Simulation summary

copper beryllium bromide CuBeBr3 (P2221), Se_Br; the study of a defect (r2SCAN+rVV10, against HSE06's band edges); defect formation energy at mid-gap under the most favorable growth conditions: -0.05 eV; E_peak of the acceptor emission: 1.66 eV; classical carrier capture barrier ΔE_b: 3.92 eV
Li2SiTe3 (Cmc21), Sb_Te; the study of a defect (r2SCAN+rVV10, against HSE06's band edges); defect formation energy at mid-gap under the most favorable growth conditions: 1.55 eV
K2PtS2 (Immm), P on S's site; the study of a defect (r2SCAN, against HSE06's band edges); defect formation energy at mid-gap under the most favorable growth conditions: 0.98 eV
rubidium gallium hydride RbGaH2 (Cmcm), H_i; the study of a defect (r2SCAN, against HSE06's band edges); defect formation energy at mid-gap under the most favorable growth conditions: 1.47 eV
Li3Mg2SbTe2 (I-4m2), interstitial H; the study of a defect (r2SCAN, against HSE06's band edges); defect formation energy at mid-gap under the most favorable growth conditions: 1.90 eV; E_f(H_i⁺, E_F = E_VBM): 0.91 eV
RbGeBr3 (Cc), H_i; the study of a defect (r2SCAN+rVV10, against HSE06's band edges); defect formation energy at mid-gap under the most favorable growth conditions: 1.05 eV; formation energy of H_i⁺ at the VBM relative to H2 gas: 1.62 eV
yttrium copper sulfide YCuS2 (Pnma), P_S; the study of a defect (r2SCAN+rVV10, against HSE06's band edges); defect formation energy at mid-gap under the most favorable growth conditions: 1.11 eV
Ti2ON2 (Iba2), Al_Ti; the study of a defect (r2SCAN, against HSE06's band edges); defect formation energy at mid-gap under the most favorable growth conditions: 1.69 eV
cesium thallium chloride Cs3Tl2Cl9 (P-3m1), H_i; the study of a defect (r2SCAN+rVV10, against HSE06's band edges); defect formation energy at mid-gap under the most favorable growth conditions: -0.48 eV
PbICl (P4/nmm), interstitial H; the study of a defect (r2SCAN+rVV10, against HSE06's band edges); defect formation energy at mid-gap under the most favorable growth conditions: 1.35 eV
sodium cadmium chloride Na2CdCl4 (Pbam), S_Cl; the study of a defect (r2SCAN+rVV10, against HSE06's band edges); defect formation energy at mid-gap under the most favorable growth conditions: 1.27 eV
Ba2YInSe5 (Cmc21), interstitial H; the study of a defect (r2SCAN+rVV10, against HSE06's band edges); defect formation energy at mid-gap under the most favorable growth conditions: 1.22 eV; E_f(H_i⁺, E_F = E_VBM): 0.20 eV